First-principles data

Within diffusion Monte Carlo on cohesion (with LDA's fixed nodes, against r2SCAN), tetragonal Cs2CI [I-42d] is found to have a correction by diffusion Monte Carlo to the cohesive energy of 0.08 eV per atom.
Within diffusion Monte Carlo on cohesion (with LDA's fixed nodes, against r2SCAN), orthorhombic Cs2SiAs2 [Ibam] is found to have a correction by diffusion Monte Carlo to the cohesive energy of 0.08 eV per atom.
Within diffusion Monte Carlo on cohesion (with LDA's fixed nodes, against r2SCAN+rVV10), rhombohedral B3PS2 [R3m] is found to have a correction by diffusion Monte Carlo to the cohesive energy of -0.18 eV per atom.
rhombohedral Ca3(BO3)2 [R-3c] was studied in diffusion Monte Carlo on cohesion (with LDA's fixed nodes, against r2SCAN), where its correction by diffusion Monte Carlo to the cohesive energy equals -0.12 eV per atom.
Within diffusion Monte Carlo on cohesion (with LDA's fixed nodes, against r2SCAN), Na2BaSiO4 [I-42m] is found to have a correction by diffusion Monte Carlo to the cohesive energy of 0.00 eV per atom.
chalcopyrite BeSiAs2 was studied in diffusion Monte Carlo on cohesion (with LDA's fixed nodes, against r2SCAN), where its correction by diffusion Monte Carlo to the cohesive energy equals -0.07 eV per atom.
Within diffusion Monte Carlo on cohesion (with LDA's fixed nodes, against r2SCAN+rVV10), monoclinic B24C3O2 [Cm] is found to have a correction by diffusion Monte Carlo to the cohesive energy of -0.27 eV per atom.
Within diffusion Monte Carlo on cohesion (with LDA's fixed nodes, against r2SCAN), tetragonal Mg5SiSb2 [I-4m2] is found to have a correction by diffusion Monte Carlo to the cohesive energy of -0.09 eV per atom.
Within diffusion Monte Carlo on cohesion (with LDA's fixed nodes, against r2SCAN), monoclinic Mg2Si2As3P [C2] is found to have a correction by diffusion Monte Carlo to the cohesive energy of -0.05 eV per atom.
hexagonal LiI [P63/mmc] was studied in diffusion Monte Carlo on cohesion (with LDA's fixed nodes, against r2SCAN), where its correction by diffusion Monte Carlo to the cohesive energy equals 0.12 eV per atom.
Within diffusion Monte Carlo on cohesion (with LDA's fixed nodes, against r2SCAN), orthorhombic Cs3SI [Pnma] is found to have a correction by diffusion Monte Carlo to the cohesive energy of 0.11 eV per atom.
Within diffusion Monte Carlo on cohesion (with LDA's fixed nodes, against r2SCAN), rhombohedral Na2B6Se3 [R-3c] is found to have a correction by diffusion Monte Carlo to the cohesive energy of -0.08 eV per atom.
Within diffusion Monte Carlo on cohesion (with LDA's fixed nodes, against r2SCAN), rutile MgF2 [P42/mnm] is found to have a correction by diffusion Monte Carlo to the cohesive energy of -0.01 eV per atom.
cristobalite-type BPO4 was studied in diffusion Monte Carlo on cohesion (with LDA's fixed nodes, against r2SCAN), where its correction by diffusion Monte Carlo to the cohesive energy equals -0.01 eV per atom.
tetragonal Ba2OTe [P4/nmm] was studied in diffusion Monte Carlo on cohesion (with LDA's fixed nodes, against r2SCAN+rVV10), where its correction by diffusion Monte Carlo to the cohesive energy equals -0.28 eV per atom.
monoclinic Y11Sb5O28 [Pm] was studied in diffusion Monte Carlo on cohesion (with LDA's fixed nodes, against r2SCAN), where its correction by diffusion Monte Carlo to the cohesive energy equals 0.07 eV per atom.
Within diffusion Monte Carlo on cohesion (with LDA's fixed nodes, against r2SCAN), trigonal AlSi4C4N [P3m1] is found to have a correction by diffusion Monte Carlo to the cohesive energy of 0.05 eV per atom.
HP3-SiS2 was studied in diffusion Monte Carlo on cohesion (with LDA's fixed nodes, against r2SCAN), where its correction by diffusion Monte Carlo to the cohesive energy equals 0.02 eV per atom.
orthorhombic Ba2BeP2 [Ibam] was studied in diffusion Monte Carlo on cohesion (with LDA's fixed nodes, against r2SCAN), where its correction by diffusion Monte Carlo to the cohesive energy equals -0.20 eV per atom.
Within diffusion Monte Carlo on cohesion (with LDA's fixed nodes, against r2SCAN), BaSe3 [P-421m] is found to have a correction by diffusion Monte Carlo to the cohesive energy of -0.05 eV per atom.
Within diffusion Monte Carlo on cohesion (with LDA's fixed nodes, against r2SCAN), hexagonal CsLiMgCl4 [P63] is found to have a correction by diffusion Monte Carlo to the cohesive energy of 0.07 eV per atom.
c-BAs was studied in diffusion Monte Carlo on cohesion (with LDA's fixed nodes, against r2SCAN+rVV10), where its correction by diffusion Monte Carlo to the cohesive energy equals -0.16 eV per atom.
Within diffusion Monte Carlo on cohesion (with LDA's fixed nodes, against r2SCAN), Al2CO [Pna21] is found to have a correction by diffusion Monte Carlo to the cohesive energy of 0.00 eV per atom.
Within diffusion Monte Carlo on cohesion (with LDA's fixed nodes, against r2SCAN), Cs4(CN)Br3 [Aem2] is found to have a correction by diffusion Monte Carlo to the cohesive energy of 0.09 eV per atom.